Crystal	System	Theory	Remark	¹⁷O NMR quadrupolar coupling parameter C_Q [MHz]
InGaZnO₄ with an amorphous structure	O atom (bonded to 1 In, 1 Ga and 1 Zn at 1.85 to 2.10 Å), no defects, quench #2	LAK on r2SCAN geometries	such values missed their lab check; a learned potential made the glass	4.51